Calculations on CaLaBiZrO6 [R3, #146] with HSE yield a theoretical density of 6.325 g/cc, a mean nearest-neighbour distance of 2.172 Å, an a of 5.940 Å, a cell length c of 14.83 Å and an average Ca-site bond length (6 nearest neighbors) of 2.352 Å. Calculations on TeBiCl [P3m1, #156] with HSE06+D3 yield a theoretical density of 6.120 g/cc, a mean nearest-neighbour distance of 2.975 Å, an a of 4.250 Å, a cell length c of 6.452 Å and an average Bi-site bond length (6 nearest neighbors) of 2.982 Å. With r²SCAN, we obtain for PdTe [Fm-3m] (+0.5% biaxial strain in the (001) plane) a theoretical density of 8.924 g/cc, a mean nearest-neighbour distance of 2.779 Å, a minimum distance from Pd to its nearest neighbors of 2.779 Å, a distance from palladium to the furthest atom in its first coordination sphere of 2.799 Å and an out-of-plane strain ε_⊥ for the (001) orientation of -0.240 %. In the lab, unstrained PdTe (kotulskite, nickeline type, P63/mmc) shows a density of 9.18 g/cm³. Calculations on Ti2SiCrC4 [P3m1, #156] with r²SCAN yield a theoretical density of 3.890 g/cc, a mean nearest-neighbour distance of 1.952 Å, an a of 3.234 Å, a cell length c of 21.10 Å and an average Cr-site bond length (4 nearest neighbors) of 1.952 Å. With GGA-PBEsol, we obtain for BaVO3 [P21/m] a theoretical density of 4.705 g/cc, a mean nearest-neighbour distance of 1.941 Å, an a of 6.051 Å, a cell parameter along the b axis of 4.053 Å, a cell length c of 7.408 Å and a conventional unit cell angle β of 113.4 °. Calculations on BiAsS3 [R3m, #160] with HSE06+D3 yield a theoretical density of 5.444 g/cc, a mean nearest-neighbour distance of 2.618 Å, an a of 3.787 Å, a cell length c of 28.00 Å and an avg. 1NN shell distance (S site) of 2.708 Å. Calculations on BeHg3S4 [P-43m, #215] with HSE yield a theoretical density of 6.843 g/cc, a mean nearest-neighbour distance of 2.299 Å, an a of 5.639 Å and an average Be-site bond length (4 nearest neighbors) of 2.145 Å. Calculations on MgLi2TiS4 [I-42m] with GGA-PBEsol yield a theoretical density of 2.125 g/cc, a mean nearest-neighbour distance of 2.325 Å, an a of 5.491 Å, a cell length c of 11.11 Å and an average Ti-site bond length (4 nearest neighbors) of 2.260 Å. With HSE, we obtain for MgSc2SiS6 [R-3, #148] a theoretical density of 2.861 g/cc, a mean nearest-neighbour distance of 2.393 Å, an a of 6.368 Å, a cell length c of 16.59 Å and an avg. 1NN shell distance (S site) of 2.318 Å. With r²SCAN, we obtain for Ca2LaPt2PdGa3 [Amm2] (at 3 GPa) a theoretical density of 8.607 g/cc, a mean nearest-neighbour distance of 2.749 Å, a minimum distance from Ca to its nearest neighbors of 2.927 Å, a distance from calcium to the furthest atom in its first coordination sphere of 3.260 Å and a volume strain ε_V of -3.216 %. Calculations on TaNbW2Si4C8 [Cm] with r²SCAN yield a theoretical density of 7.436 g/cc, a mean nearest-neighbour distance of 1.940 Å, an a of 22.77 Å, a cell parameter along the b axis of 3.149 Å, a cell length c of 5.453 Å and a conventional unit cell angle β of 103.8 °. Calculations on Ca3ZnO [Pm-3m, #221] ((110) plane strained biaxially by -2%) with r²SCAN yield a theoretical density of 3.109 g/cc, a mean nearest-neighbour distance of 2.564 Å, a minimum distance from O to its nearest neighbors of 2.354 Å, a distance from oxygen to the furthest atom in its first coordination sphere of 2.392 Å and an out-of-plane strain ε_⊥ for the (110) orientation of 1.178 %. With r²SCAN, we obtain for BaZnAlGa2 [Imm2, #44] a theoretical density of 5.538 g/cc, a mean nearest-neighbour distance of 2.798 Å, an a of 4.433 Å, a cell parameter along the b axis of 4.445 Å, a cell length c of 11.23 Å and an average Al-site bond length (4 nearest neighbors) of 2.667 Å. Calculations on ZnVO3 [R-3] with r²SCAN yield a theoretical density of 5.420 g/cc, a mean nearest-neighbour distance of 1.888 Å, an a of 5.031 Å, a cell length c of 27.56 Å and an avg. 1NN shell distance (V site) of 1.912 Å. With r²SCAN, we obtain for Au3VO4 [I-42m, #121] a theoretical density of 9.485 g/cc, a mean nearest-neighbour distance of 1.959 Å, an a of 4.898 Å, a cell length c of 10.30 Å and an average Au-site bond length (4 nearest neighbors) of 2.333 Å. With r²SCAN, we obtain for CoAgCu2Al6 [P3m1, #156] a theoretical density of 5.090 g/cc, a mean nearest-neighbour distance of 2.459 Å, an a of 4.137 Å, a cell length c of 10.03 Å and an average Co-site bond length (11 nearest neighbors) of 2.590 Å. Calculations on W2Mn3Co [R-3m] with r²SCAN yield a theoretical density of 13.59 g/cc, a mean nearest-neighbour distance of 2.452 Å, an a of 4.612 Å, a cell length c of 11.77 Å and an average W-site bond length (16 nearest neighbors) of 2.773 Å. With GGA-PBEsol, we obtain for Ti8V [I4/mmm, #139] a theoretical density of 4.971 g/cc, a mean nearest-neighbour distance of 2.699 Å, an a of 9.497 Å, a cell length c of 3.214 Å and an avg. 1NN shell distance (Ti site) of 2.874 Å. Calculations on MgCdZn4Te6 [Cm, #8] with HSE yield a theoretical density of 5.229 g/cc, a mean nearest-neighbour distance of 2.689 Å, an a of 7.667 Å, a cell parameter along the b axis of 13.29 Å, a cell length c of 7.255 Å and a conventional unit cell angle β of 90.02 °. Calculations on Na4CaBi2 [R-3m] with GGA-PBEsol yield a theoretical density of 4.410 g/cc, a mean nearest-neighbour distance of 3.175 Å, an a of 5.290 Å, a cell length c of 25.64 Å and an avg. 1NN shell distance (Na site) of 3.401 Å. Calculations on MgHgBeS3 [P3m1, #156] with GGA-PBEsol yield a theoretical density of 4.445 g/cc, a mean nearest-neighbour distance of 2.280 Å, an a of 3.851 Å, a cell length c of 9.602 Å and an average Be-site bond length (4 nearest neighbors) of 2.237 Å. With GGA-PBEsol, we obtain for Cu9Ni2Au [P4/mmm, #123] a theoretical density of 10.52 g/cc, a mean nearest-neighbour distance of 2.498 Å, an a of 3.616 Å, a cell length c of 10.70 Å and an average Cu-site bond length (12 nearest neighbors) of 2.546 Å. Calculations on In3Ga2P5 [R-3m, #166] with r²SCAN yield a theoretical density of 5.548 g/cc, a mean nearest-neighbour distance of 2.642 Å, an a of 3.776 Å, a cell length c of 46.44 Å and an average Ga-site bond length (6 nearest neighbors) of 2.589 Å. Calculations on Sr2NiPt3Si4 [P-4m2, #115] with r²SCAN yield a theoretical density of 8.643 g/cc, a mean nearest-neighbour distance of 2.607 Å, an a of 4.256 Å, a cell length c of 9.879 Å and an average Ni-site bond length (4 nearest neighbors) of 2.433 Å.